the aqueous cleavage of the Si-Si bond of Si(SiH3)2(OH)-SiH3 (a cluster model of silicon) by H2F3⁻, 3 further explicit waters, etchant at 1 mol/L, associative path by ωB97M-V/C-PCM//B3LYP-D4 (remark: this method missed its lab check) => Gibbs energy of the reactant complex relative to the separated reactants (25 °C) 24.2 kJ/mol, Gibbs energy of the first transition state relative to the separated reactants (Si-F forms and 2 H transfers, 25 °C) 62.0 kJ/mol, Gibbs energy of the first intermediate relative to the separated reactants (adduct, 25 °C) 46.0 kJ/mol, Gibbs energy of the second transition state relative to the separated reactants (Si-Si breaks and H transfer, 25 °C) 82.5 kJ/mol, Gibbs energy of the second intermediate relative to the separated reactants (with the bond broken and a new group on the center, 25 °C) 72.0 kJ/mol, Gibbs energy of the product complex relative to the separated reactants (25 °C) -76.1 kJ/mol
elemental ruthenium (P63/mmc), V replacing Ru at the coherent twin interface with (10-11) twin plane by r²SCAN (remark: not checked against measurements; the reference site may not be converged) => segregation energy (on the tighter site in the fault plane, negative if bound) -0.171 eV
wurtzite AlN with 4.17% Fe on the cation sublattice, unstressed, disorder represented by a single Al46Fe2N48 quasirandom cell by r2SCAN+rVV10 (remark: not checked against measurements) => lattice constant a 3.109 Å, lattice constant c 4.982 Å
bare Cu(111), reaction triazole → C2H2N3* + H* (by N-H scission; triazole = 1,2,4-triazole), 0.88 nm² cell by optB88-vdW//r2SCAN+rVV10 (remark: not checked against measurements) => reaction energy (from the separated reactants to the adsorbed products) -0.85 eV
rutile cell of 8 TiO2 formula units with substitution of 1 Al for Ti and 1 Cl for O, single-domain Cm phase, lowest-energy configuration sampled, clamped at its stress-free lattice, 0 K, parent rutile axes ordered a ≤ b by r2SCAN+rVV10 with PBEsol's Born charges and ε∞ (remark: this method missed its lab check; the cell is polar, so this may be a frozen ferroelectric's response; undoped rutile TiO2 comes out much too soft) => permittivity between fields of ±1 MV/cm (along c) 79.2, polarization induced by 1 MV/cm (along c, in the stiffer sense) 6.69 μC/cm², energy density stored at 1 MV/cm (along c, in the stiffer sense) 3.28 J/cm³, polarization induced by 1 MV/cm (along c, in the softer sense) 7.16 μC/cm², energy density stored at 1 MV/cm (along c, in the softer sense) 3.56 J/cm³
the W-terminated WC-type WC(0001) / bcc Mo(110) junction, listed from the bottom up, matched at 14:15 surface cells, strained by up to 1.1%, close-packed rows parallel by r²SCAN (remark: this method missed its lab check; an idealized interface) => work of adhesion (between the lower WC and the upper Mo) 5.48 J/m²
hydroxyl-terminated wurtzite ZnO(0001) with bridging OH at a surface density of 5.6 nm⁻², surface Zn atom (bonded to 3 O, and to N of the adsorbate; 0.7 Å below the adsorbate-free surface's top heavy atom) beside the adsorbed product of the step O-H* + Hf(NMe2)4 → O-Hf(NMe2)3* + HNMe2, 0.92 nm⁻² coverage by HSE06 ΔSCF on r2SCAN+rVV10 geometries (remark: its lab check passed, but had no case like this; the slab has an unscreened polarization field; the slab's own field lowers the top's lines by roughly 0.2 eV against the substrate's; its calibration, in a metal, may not carry over; the product may have lower forms) => core-level Zn 2p3/2 binding energy (from the vacuum level of the adsorbate-free surface, calibrated to one measured line) 1024.14 eV
the gas-phase dissociative electron attachment e⁻ + SeI3 → SeI2 + I⁻ by ωB97M-V//ωB97X-D3(BJ) (remark: not checked against measurements) => thermochemical threshold energy at 0 K -2.77 eV
bare (-111) surface of monoclinic ZrO2, reaction Zr* + TaF5(g) → [1 Ta in Zr's place, with 1 F adsorbed]* + ZrF4(g) at a top Zr atom (originally bonded to 6 O), surface unit cell of 1.33 nm² by HSE06-D3(BJ)//r2SCAN+rVV10 (remark: not checked against measurements) => reaction energy of the conversion -0.62 eV
Al atom inserted into amorphous Cu50Zr50, relaxed from the largest voids, site-averaged by RPBE on r2SCAN geometries (remark: not checked against measurements; a learned potential made the glass; other atoms move most in some hops) => solution energy at the easiest hop's saddle (against bulk Al) 0.40 eV
an antiparallel bilayer of WS2 in AbA AcA stacking, sites lettered from the bottom, anions in capitals by r2SCAN+rVV10 (remark: not checked against measurements) => energy relative to AbA BaB stacking 66.89 meV per unit cell, interlayer spacing between the facing atomic planes 3.696 Å
vacuum-separated HfO2 (101) slab containing 6 cation planes and constructed from the tetragonal structure (space group P42/nmc), Miller indices refer to a 3.6 × 3.6 × 5.2 Å cell, 1×2 supercell, clean surfaces by LDA on r2SCAN+rVV10 geometries (remark: not checked against measurements) => energy of the crystal that it was cut from relative to the bulk monoclinic (P21/c) phase 114.6 meV per cation
H2O + SiF2(OH)(OSiH3) reaction yielding SiH3(OH) + SiF2(OH)2 in water, un-ionized molecules at 1 M in pure water, without explicit solvation by LC-ωPBE-D3(BJ)/SMD//B3LYP-D4 (remark: checked against only a few measurements) => Gibbs energy of reaction at 25 °C 3.1 kJ/mol
CoSi2 (Fm-3m), slip by 1/2[110] on (001), between atomic planes 1.33 Å apart by RPBE on r2SCAN geometries (remark: not checked against measurements) => unstable stacking fault energy (relaxed only along the normal) 2662 mJ/m²
Si3N4(0001) (β phase, NH2: 6.0 nm⁻², NH: 6.0 nm⁻²), surface N atom (bonded to 2 Si, and to Hf of the adsorbate; 1.4 Å below the adsorbate-free surface's top heavy atom) beside the adsorbed product of the step N-HfCl(NH2)2* + NH3 → N-Hf(NH2)3* + HCl (earlier: HfCl4 binds at N-H and loses Cl as HCl, then NH3 replaces the grafted group's Cl with NH2, releasing HCl (twice)), 0.67 nm⁻² coverage by HSE06 ΔSCF on r2SCAN+rVV10 geometries (remark: its lab check passed, but had no case like this; the product may have lower forms) => core-level N 1s binding energy (from the vacuum level of the adsorbate-free surface, calibrated to one measured line) 399.77 eV, core-level N 1s binding-energy shift (relative to the substrate's own line) -0.67 eV
TiN(111) terminated by a full O overlayer where the next N plane would sit, with one H per three O, reaction O-[C5H13O2Si]* + HfCl4 → O-HfCl3* + [C5H13O2Si]Cl at a full inhibitor layer of trimethoxy(propyl)silane (bound by Si(nPr)(OMe)3 + H* → SiC5H13O2* + CH4O; 1.8 per nm²), 1.62 nm² supercell, gas pressure 10 Pa by transition-state theory on r2SCAN+rVV10 (remark: not checked against measurements; from a constrained structure, not a true saddle; the final products' energy is unknown; with estimated vibrations) => log10 of the net rate per site in s⁻¹, ignoring competing reactions (150 °C) -42.5, log10 of the net rate per site in s⁻¹, ignoring competing reactions (250 °C) -34.7, log10 of the net rate per site in s⁻¹, ignoring competing reactions (350 °C) -29.4
carbon (Fd-3m), Te on a lattice site by HSE => zero phonon line (hole capture at charge +1) 3.14 eV, relaxation energy (hole capture at charge +1) 0.60 eV, mean phonon energy (hole capture at charge +1) 96 meV, lower bound on the Huang Rhys factor (hole capture at charge +1) 6.2, classical barrier to nonradiative capture (hole capture at charge +1) 2.71 eV, emission peak if radiative (hole capture at charge +1) 2.55 eV
gas-phase dissociative ionization e⁻ + Ru(iPrCp) → Ru⁺ + iPrCp + 2 e⁻ by PBE0-D3(BJ)//ωB97X-D3(BJ) (remark: not checked against measurements; an atom's spin-orbit lowering may be too small) => thermochemical threshold energy at 0 K 10.38 eV
amorphous Ga-Zn oxide (Ga:Zn = 5:1), Ga atom (bonded to 4 O; 3.42 Å from the defect) at an O vacancy holding two H (charge +2; as one H on metal and a hydroxyl; the missing O was bonded to 3 Ga; nearest metals Ga at 1.8 Å, Ga at 1.9 Å, Ga at 2.2 Å, Ga at 3.4 Å and Ga at 3.7 Å) by LAK on r2SCAN geometries (remark: such values missed their lab check; a learned potential made the glass) => quadrupole coupling C_Q of ⁷¹Ga 25.8 MHz
gaseous SnCl2Br2, name: dibromodichlorotin by r2SCAN-D4//ωB97X-D3(BJ) (remark: not checked against measurements) => vertical ionization energy 10.54 eV, adiabatic ionization energy 10.32 eV, vertical electron affinity 1.55 eV, adiabatic electron affinity 2.72 eV, anion vertical detachment energy 3.59 eV
first transition state in the aqueous cleavage of the Si-H bond of SiH(SiH3)2-H (a cluster model of silicon) by HF2⁻, 4 further explicit waters, etchant at 1 mol/L, associative path; at this point: Si-F forms by ωB97M-V/SMD//B3LYP-D4 => Si-H Wiberg bond order (bond to the leaving group) 0.94, intrinsic atomic orbital charge on the central Si 0.38 e, intrinsic atomic orbital charge on the leaving H -0.14 e, Si-F Wiberg bond order (forming bond) 0.16
amorphous In-Ga oxide (In:Ga = 3:1), O atom (bonded to 3 In and 1 Ga; to 4 In without the defect; 1.76 Å from the defect) at an O vacancy (charge +2; the missing O was bonded to 3 In and 1 Ga; nearest metals Ga at 1.9 Å, In at 2.3 Å, In at 2.5 Å, In at 2.5 Å and In at 3.4 Å) by LAK on r2SCAN geometries (remark: such values missed their lab check; a learned potential made the glass; includes a lasting rearrangement of the glass) => quadrupole coupling C_Q of ¹⁷O 1.42 MHz
diffusion of the interstitial H along the Σ3 (112)[1-10] symmetric tilt grain boundary in CsCl-type NiAl by GGA-PBEsol (remark: not checked against measurements) => segregation energy from the same defect in bulk NiAl (negative if bound) -0.33 eV
isolated TiO2(100) slab of 8 cation layers cleaved from bulk anatase (I41/amd), 2×1 surface unit cell, area 72 Å², HF adsorbed on both sides, 4 on each by r2SCAN+rVV10 (remark: not checked against measurements) => mean cation Bader charge in cation layer 1 (counted from the surface, mean of both faces) 2.39 e, mean cation Bader charge in cation layer 2 (counted from the surface, mean of both faces) 2.36 e, mean cation Bader charge in cation layer 3 (counted from the surface, mean of both faces) 2.36 e, mean cation Bader charge in cation layer 4 (counted from the surface, mean of both faces) 2.36 e